Calculated properties

Task: estimate the HSE06//r2SCAN+rVV10 result for Ge(110):H with one H on every top-layer Ge atom, after uptake of 0.7 HCl per nm² (1.36 nm² slab cell) (remark: a rebuilt layer, which a real surface needn't reach; r2SCAN+rVV10 missed its lab check on level shifts).
Answer: shift of the vacuum level from the unmodified surface (against the potential deep in the slab) 0.26 eV

Q: What does HSE06//r2SCAN+rVV10 give for a rearranged form of fluorinated α-Al2O3(1-102), with terminal F and bridging F, after adsorbing 1.6 HF per nm² (1.22 nm² slab cell) (remark: a rebuilt layer, which a real surface needn't reach)?
A: The shift of the vacuum level from the unmodified surface (against the potential deep in the slab) is 0.68 eV.

Q: What does r2SCAN+rVV10 give for α-quartz SiO₂(0001) carrying 9.7 F/nm², where 2.8 O/nm² were each replaced by 2 F (1.44 nm² slab cell)?
A: The shift of the vacuum level from the unmodified surface (against the potential deep in the slab) is 0.04 eV.